Calculated properties

compound, space group, theory, result
Cu6PbO8, Fm-3m, DFT-r2SCAN, calculated minimum direct band gap 0.43 eV
Np2Se3S2, P42/mcm, DFT-r2SCAN, density ρ 8.24 g cm⁻³; decomposition energy ΔEd (compound minus competing phases) 85 meV atom⁻¹; cohesive energy (E_coh) 4.65 eV/atom; N(EF) 0.33 per eV per atom
LiTmF4, P21/m, "a learned potential, which relaxed it where DFT didn't", volume after relaxation with a machine-learning potential only 10.84 Å^3/atom; ΔEf (MLIP-only relaxation) -3.968 eV/atom; ML-predicted energy above hull at the ML-relaxed geometry 64 meV atom⁻¹
Hf3AuN, Pm-3m, DFT-PBE, formation energy -0.9 eV/atom